## AgFr4Br3 in Cmmm, No. 65
PET-MAD-S 1.6+D3(BJ) (machine-learned potential) results
remark: doubtful: it relaxed to a cell whose proportions differ from the given one's by over 8%; without LO-TO splitting
highest-frequency Γ mode without LO–TO splitting: 73 cm-1